First-principles data

At the HSE06 level, Ga3PdPt2Mg3 (10-10) (space group P-62m, no. 189) (12.0 Å film) (remark: doubtful) shows a near-Fermi-level density of states (DOS, window half-width ≈ 0.2 eV) of 0.299 states/eV per atom.
At the r2SCAN level, the (100) surface of BeAg2SnS4 (space group I-42m) (5.2 Å film) shows a specific surface energy of 0.7 J m-2.